Computed values

LAK gives Cd₃Mg₂Te₅ in R3m (+1.6% isotropic strain within the (0001) plane) an electron effective mass of 0.14 m_0.

PBEsol predicts that Cu₂ZnGa₂S₅ in Cm has an electron effective mass of 0.13 m_0.

rev-vdW-DF2 gives Ge₄SeF₆ in R3 an electron effective mass of 0.90 m_0.

LDA gives C₃H₁₀Cl₂N₂O₄ in P-1 an electron effective mass of 1.53 m_0.

r²SCAN gives monoclinic AlNbO4 in C2/m (-0.8% uniaxial strain along [010]) (remark: doubtful) an electron effective mass of 1.36 m_0.

HSE06 predicts that BaMgAg₂As₂O₈ in P-3 (same cell size and shape as BaMgAg₂V₂O₈) has an electron effective mass of 0.36 m_0.

rSCAN predicts that Y2O2Te in I4/mmm (+2% biaxial strain in the (110) plane) (remark: doubtful) has an electron effective mass of 1.63 m_0.

Measurements on Ne (solid, Fm-3m) find an electron mass of 0.5 m_e (from Wannier series of CH3I impurity, impurity exciton spectra). LDA predicts that neon in Im-3m has an electron effective mass of 0.72 m_0.

r2SCAN+rVV10 predicts that CsLuCl₂Br₂ in R3m (2 GPa) (remark: doubtful) has an electron effective mass of 1.55 m_0.

rev-vdW-DF2 gives lutetium oxybromide in Pmmn an electron effective mass of 0.36 m_0.

PBEsol gives MgK₂SnS₄ in P-42m an electron effective mass of 0.34 m_0.

r2SCAN+D3(BJ) predicts that C₂MgN₂Se₂ in P2₁/c (4.5 GPa) (remark: doubtful) has an electron effective mass of 1.08 m_0.

HSE06 gives Cd3Zn2Te4Se in Cm (at 1.5 GPa) an electron effective mass of 0.11 m_0.

SCAN predicts that RbGaBr₆ in P1 (remark: doubtful) has an electron effective mass of 2.20 m_0.

r2SCAN+D3(BJ) predicts that C6F6 in P21/c has an electron effective mass of 0.68 m_0.

r²SCAN predicts that CsTl₂TaSe₄ in I-42m (remark: doubtful) has an electron effective mass of 1.23 m_0.

PBEsol gives triclinic silver dimolybdate (+2% biaxial strain in (100), no Poisson relaxation) (remark: doubtful) an electron effective mass of 2.07 m_0.

vdW-DF2 gives scheelite-type strontium molybdate an electron effective mass of 2.39 m_0.

HSE06 predicts that SrCaO2 in R-3m (-1% biaxial strain in the (0001) plane) has an electron effective mass of 0.52 m_0.

LDA predicts that C₇H₃IN₄ in P2₁ (3 GPa) has an electron effective mass of 3.77 m_0.

PBEsol predicts that reidite (zirconium orthosilicate) (+1.5% biaxial strain in (110), no Poisson relaxation) (remark: doubtful) has an electron effective mass of 3.51 m_0.

LAK predicts that Pb₂Zn₂SeTe₃ in P-4m2 has an electron effective mass of 0.95 m_0.

PBEsol predicts that BaSe₂Mo₂O₁₁ in Cmc2₁ has an electron effective mass of 2.05 m_0.

HSE06 predicts that Sr₃RhC₃P₂N in Pm has an electron effective mass of 1.94 m_0.